compound, symmetry, case, functional, remark, result
Ir(cyclo[CCH2CH2CHCHCH2CH2CH])Cp adsorbed on Ir(100), -, -, rev-vdW-DF2, "an adsorbate's ring lies on the surface, and has nearly left its metal", shortest bond from adsorbate Ir to surface Ir 2.66 Å; shortest bond from adsorbate C to surface Ir 2.06 Å; longest C-C bond length within the adsorbate 1.54 Å; longest Ir-C bond length within the adsorbate 2.23 Å
cubic zinc sulfide, -, palladium interstitial (Pd_i), HSE06, a lower state may be missing; a further charge may be stable; a charge may not be stable; this method missed its lab check, highest stable charge 2 e
In-Ga-O in the amorphous phase (In:Ga at. ratio 1:5), -, "O atom (neighbours Ga at 1.89 Å (which has 4 O), Ga at 1.92 Å (5 O), Ga at 2.07 Å (4 O); 2.68 Å from the defect) at an O vacancy with one H 3.3 Å away (charge 0; as H on metal; the missing O was bonded to 3 Ga; the metals nearest to the vacant site are Ga at 1.4 Å, Ga at 1.8 Å, Ga at 2.2 Å, Ga at 3.2 Å and Ga at 3.6 Å)", HSE06 on r²SCAN geometries, a learned potential made the glass; this form is never the stable one in HSE06, net s spin on the atom (in its PAW sphere) 0.009 electrons; net p spin on the atom (in its PAW sphere) 0.051 electrons
AlGa7As8, "F-43m, no. 216", "copper substituting for gallium (Cu_Ga), ordered compound, not a random alloy, Wyckoff site 4a, 4 × As at d_avg = 2.46 Å, Δμi = 0 for every element i (relative to the pure element)", r²SCAN with HSE06 band edges, not checked against measurements, formation energy with Fermi level in mid gap 1.67 eV; most stable charge with Fermi level in mid gap -2 e
c-indium oxide, -, "beryllium substituting for indium (Be_In), charge 0, spin 1/2, on the In site with 6 O at a mean 2.19 Å, about C1 symmetry, nucleus: O with 4 In at 2.16 to 2.28 Å, 2.62 Å from the atom with the most spin", HSE06, "a lower, rearranged state exists", principal ¹⁷O hyperfine value (smallest in size) 0.32 MHz; principal ¹⁷O hyperfine value (middle in size) 0.74 MHz; principal ¹⁷O hyperfine value (largest in size) -46.8 MHz; core-polarization part of the isotropic ¹⁷O hyperfine coupling 13.5 MHz
2H-aluminum nitride, -, "hydrogen interstitial complexed with titanium substituting for aluminum (H_i–Ti_Al), spin-polarized, total moment 0 μB at charge state +2 and 1 μB at charge state +1, not the lowest-energy structure but a metastable one at charge state +2", HSE06 + one-dimensional multiphonon theory, "one charge is never the lowest (negative U); the pair isn't bound at some charges; from an extrapolated curve; other routes probably dominate; depends on where the coupling is taken; such values missed their lab check badly, and real capture can be far faster", direct multiphonon capture cross-section at 300 K (electron capture at charge +2) 4.5e-22 cm²; direct multiphonon capture cross-section at 150 K (electron capture at charge +2) 3.7e-22 cm²; direct multiphonon capture cross-section at 450 K (electron capture at charge +2) 1.4e-21 cm²; direct multiphonon capture coefficient at 300 K (electron capture at charge +2) 9.6e-15 cm³/s; activation energy of the capture cross-section near 300 K (electron capture at charge +2) 0.04 eV
2H-WSe2 (P63/mmc) with V on 4.17% of the W sites (6.7×10²⁰ cm⁻³), -, "bulk layered crystal, periodic array of neutral dopants, at the undoped r2SCAN+rVV10 lattice, no spin-orbit coupling", LAK on r²SCAN+rVV10 geometries, the same calculation in HSE06 missed its lab check, computed change in the band gap on doping (between the host-like band edges) -0.058 eV
amorphous SiO2 with 1.4 free OH per nm², -, "ligand transfer O* + GeF4 → O-GeF3* + F*, which hands F to a top Si atom (originally bonded to 4 O), 1.45 nm² cell", r²SCAN+rVV10, "one patch of a glass that a learned potential made; the saddle covers only a later part of the step; the site is in a strained three-membered ring; the surface is metastable, as it has a lower form", F-Si distance at the transition state (a bond that the reaction forms) 2.10 Å; Ge-O distance at the transition state (a bond that the reaction forms) 1.94 Å; Ge-F distance at the transition state (a bond that the reaction breaks) 1.84 Å; lower bound on the transition state's imaginary frequency 159 cm-1
bare NiO(100), -, "etch step PF3(g) → F (on 1 Ni) + PF2 (on 1 O), which forms POF2, where the POF2 is held as an anion (PF3 breaking its P-F bond), 1.38 nm² cell", r²SCAN+rVV10, no Hubbard U, zero-point correction to the activation barrier (from an intermediate) -0.01 eV; zero-point correction to the transition-state energy (relative to the separated reactants) 0.01 eV; zero-point correction to the reaction energy (from the separated reactants to the product) 0.02 eV
"single Zn adatom on hydroxylated α-Al2O3(0001), with 15.3 bridging OH per nm²", -, without surface reaction, r²SCAN+rVV10, this method missed its lab check, binding energy against the free atom (positive if bound) 0.27 eV
inward O transport at the tetragonal MoSi2(110) surface terminated by both Mo and Si, -, "1.9 × 10¹⁴ O atoms/cm², from the preferred adsorption site to the preferred site up to 2.15 Å below the surface", RPBE + harmonic transition-state theory on rescaled rev-vdW-DF2 geometries and vibrations, not checked against measurements, log10 of the rate constant in s⁻¹ (200 °C) -13.1; log10 of the rate constant in s⁻¹ (300 °C) -8.4; log10 of the rate constant in s⁻¹ (400 °C) -5.2
reaction Co(iPr-dad)2(g) + 2 SiH4(g) → CoSi2(s) + 2 iPr-dad(g) + 4 H2(g), -, "iPr-dad: 1,4-diisopropyl-1,4-diazabutadiene", ωB97M-V with measured sublimation enthalpies and rev-vdW-DF2's formation energy of the solid, this method missed its lab check, reaction enthalpy at 298 K -1.30 eV
CdMg3Te4, "P-43m, no. 215", "nickel substituting for magnesium (Ni_Mg), ordered phase of the alloy", r²SCAN+rVV10 with HSE06 band edges, this method missed its lab check, highest stable charge 1 e; lowest stable charge -1 e
interstitial H at the Σ5 (310)[001] symmetric tilt grain boundary in diamond-cubic Si, -, "q = 0, areal solute density of 1 per 0.94 nm²", DD-PBE0, not checked against measurements, segregation energy from an interstitial site in bulk Si (negative if bound) (most stable site) -0.48 eV
zircon-type hafnium silicate, -, "vanadium substituting for hafnium, net spin moment: 0 μB for charge +1, 1 μB for charge 0", HSE06, "such barriers missed their lab check, and real ones can be far lower", classical capture barrier from the configuration-coordinate curves (hole capture at charge 0) 0.04 eV; Marcus capture barrier (hole capture at charge 0) 0.03 eV
extra N atom at an interstitial site near the amorphous Al2O3/amorphous InGaZnO4 interface, -, "1.1 Å into the amorphous InGaZnO4 from interface 1, bonded to 1 Ga + 2 O at charge +3, bonded to 1 Al + 1 Ga + 1 O + 1 Zn at charge -1", HISS, one site in one model; a metastable level in HSE06; the same calculation in HSE06 missed its lab check, transition level above valence band of amorphous InGaZnO4 (+2/+1) 2.30 eV
"NiSi(010) (clean surface, Pnma indexing, b = shortest axis)", -, "O atom (bonded to C; O-C 1.16 Å; one of 3 alike) of intact adsorbed Ni(CO)4, adsorbed at a surface density of 0.89 × 10¹⁴ per cm²", r²SCAN on r²SCAN+rVV10 geometries, "the thin slab distorts; the surface is metastable, as it has a lower form; partly dissociated, with a bond stretched by over 18%; at best metastable, as a reacted form is lower", "Bader charge of O (ground state) -1.14 e; Bader charge of O (with the core hole, counting its charge) -0.75 e; adsorbate's gain of Bader electrons with the core hole (which overstates the charge transfer) 0.96; range of the initial-state O 1s shifts over the like atoms (highest less lowest) 0.37 eV"
amorphous phase of In-Ga-Zn-O with 5:1:6 cation stoichiometry, -, "In atom (with a share of the trapped electrons; neighbours O at 2.05, 2.18 and 2.21 Å; nearest metal In at 2.90 Å; 2.69 Å from the defect) at an O vacancy holding one H (charge -1; as H on metal; the missing O was bonded to 1 In and 2 Zn; nearest metals Zn at 1.9 Å, Zn at 2.0 Å, In at 2.4 Å, In at 2.7 Å and Zn at 2.8 Å)", HSE06 on r²SCAN geometries, "such values missed their lab check, which had only other elements; a learned potential made the glass; metals trap two of the electrons, and in HSE06 such forms are almost never as stable as charge +1", quadrupole coupling C_Q of ¹¹⁵In -294 MHz; field-gradient asymmetry η 0.77
unsupported 8-cation-layer (101) slab cleaved from ferroelectric o-HfO2 (Pca21), -, "polar axis along c, under -1.5% biaxial strain, clean surfaces", one-shot HSE06 on r²SCAN+rVV10 orbitals and geometries, not checked against measurements, energy of the equally strained crystal that it was cut from relative to the bulk monoclinic (P21/c) phase without strain 94.5 meV per cation
A-lanthanum oxide, -, "cobalt substituting for lanthanum (Co_La), charge +2, spin 3, about Cs symmetry, nucleus: La with 7 O at 2.32 to 2.77 Å, 3.39 Å from the atom with the most spin", r²SCAN on HSE06 geometries, "hardly checked against measurements for such a metal; a lower, rearranged state exists; the isotropic part lacks core polarization", isotropic ¹³⁹La hyperfine coupling a 6.58 MHz; axial ¹³⁹La hyperfine coupling b (A∥ = a + 2b) 1.76 MHz
exchange reaction GeH4(g) + Al(C2H5)3(g) → GeH3CH2CH3(g) + AlH(C2H5)2(g), -, -, PBE0-D3(BJ)//ωB97X-D3(BJ), not checked against measurements, "activation enthalpy at 298 K (from separated reactants, singlet path) 89.4 kJ/mol"
polar Pca2_1 Hf0.5Zr0.5O2(001) slab between the Ti faces of two TiN(111) electrodes shorted together, -, "8 cation planes thick, ordered alloy, rock-salt TiN strained to fit the film, abrupt single-domain model, polarization counted from cubic fluorite, with 1/2 O removed and 1/2 F added for each outermost cation at its top interface, at the top electrode", TASK on r²SCAN+rVV10 geometries, the same calculation in r2SCAN+rVV10 missed its lab check; includes any change in the interface's bonding, change in the electron barrier on polarization switching (pointing away from the electrode minus toward it) 0.18 eV
"H_Si in Ti5Si3(0001) (top surface layer, Si/Ti-terminated)", -, "H at the side of the vacancy, vacancy formation included", RPBE on rescaled rev-vdW-DF2 geometries, "the same calculation in rev-vdW-DF2 missed its lab check on pure metals; not fully relaxed; metastable, as the impurity lies lower away from the site", "substitution energy (H taken from gaseous ½ H2, Si returned to solid Si) 1.50 eV; segregation energy (from the like site 5.1 Å deep, negative if this site is favored) -1.50 eV"
Ga-Zn-O in the amorphous phase (Ga:Zn at. ratio 1:2), -, "O atom (bonded to 1 Ga and 2 Zn; 3.58 Å from the defect) at an O vacancy (charge 0; the missing O was bonded to 4 Zn; nearest metals Zn at 1.5 Å, Zn at 1.6 Å, Zn at 1.9 Å, Zn at 2.2 Å and Zn at 3.1 Å)", LAK on r²SCAN geometries, such values missed their lab check; a learned potential made the glass, quadrupole coupling C_Q of ¹⁷O 4.72 MHz
a free-standing (010) film of 6 cation layers cut from polar orthorhombic (Pca21) ZrO2, -, "polar axis c, 2×1 cell, bare, doped with 2 Al for Zr and 1 O vacancy per 54 Å² cell, dopants in the outermost cation layer", LDA on r²SCAN+rVV10 geometries, not checked against measurements, solution energy (taking up corundum and giving off monoclinic ZrO2) 0.321 eV per Al; change on doping in the vacuum-level step (face near the dopants minus far face) -0.52 eV
monoclinic HfO2(010) sandwiched between TiN(001) electrodes with an excess of 7.5 O atoms/nm², -, Ti atom (bonded to 5 N at 2.02 to 2.17 Å and 1 O at 2.15 Å; bonded to the added O; 4.4 Å into the electrode from the electrode's other outer plane) at O on N's site (4.4 Å into the electrode from the electrode's outer plane) in a stack, r²SCAN ΔSCF, atoms' shifts narrowly missed their lab check; one small model of the interface, "core-level Ti 2p3/2 binding energy (from the Fermi level, calibrated to one measured line) 455.32 eV; core-level Ti 2p binding-energy shift (relative to the mean line inside the electrode without the defect) 0.17 eV"
stibnite Sb2S3, Pnma, "vanadium (V, which isn't a vacancy) on Sb's site, on the 4c site with 5 S neighbours at a mean 2.70 Å", HSE06, a charge may not be stable; a further charge may be stable; this method missed its lab check, highest stable charge 2 e; lowest stable charge -3 e
initially unpassivated aluminum (100) surface with nitrogen adsorbed to an areal density of 12.6 atoms/nm², -, 1.27 nm^2 surface supercell, r²SCAN+rVV10, "a rebuilt layer, which a real surface needn't reach", mean Bader charge (added N bonded to 3 Al) -2.44 e; mean N-Al bond length (added N bonded to 3 Al) 1.818 Å
"InP:As (F-43m, N_As = 3.1×10²⁰ cm⁻³, 1.56% of P sites)", -, "regular array of uncharged dopant atoms, r2SCAN+rVV10-optimized cell of the undoped host, spin-orbit effects omitted", LAK on r²SCAN geometries, not checked against measurements, number of free carriers per dopant in the host's bands 0.00
amorphous phase of In-Ga-Zn-O with 2:3:1 cation stoichiometry, -, "Ga atom (bonded to 4 O; 3.39 Å from the defect) at an O vacancy holding one H (charge -1; as H on metal; the missing O was bonded to 2 In, 1 Ga and 1 Zn; nearest metals In at 1.7 Å, Zn at 2.2 Å, Ga at 2.3 Å, In at 3.1 Å and Ga at 3.4 Å)", HSE06 on r²SCAN geometries, "such values missed their lab check; a learned potential made the glass; it may ionize in a larger cell; metals trap two of the electrons, and in HSE06 such forms are almost never as stable as charge +1", quadrupole coupling C_Q of ⁷¹Ga 10.3 MHz
bare monoclinic WO3(001), -, "etch step COF2(g) → COF (on 1 O) + F (on 1 W) (COF2 breaking its C-F bond), 1.08 nm² cell", r²SCAN+rVV10, not checked against measurements, activation barrier (from the adsorbed state) 1.04 eV; transition-state energy (relative to the separated reactants) 0.23 eV; reverse barrier 0.93 eV; overall barrier (largest rise from any state to a later one) 1.04 eV
m-zirconia, -, "oxygen vacancy defect complexed with gallium substituting for zirconium (Vac_O–Ga_Zr), charge +2, spin 1/2, on the O site with 3 Zr at a mean 2.09 Å, about C1 symmetry, nucleus: Zr with 6 O at 2.02 to 2.20 Å, 2.18 Å from the atom with the most spin", HSE06, -, quadrupole coupling eQVzz/h of ⁹¹Zr -76.4 MHz; field-gradient asymmetry η 0.26; net spin on the atom (in its Voronoi cell) -0.017 electrons; net s spin on the atom (in its PAW sphere) -0.003 electrons; net p spin on the atom (in its PAW sphere) -0.001 electrons; net d spin on the atom (in its PAW sphere) -0.012 electrons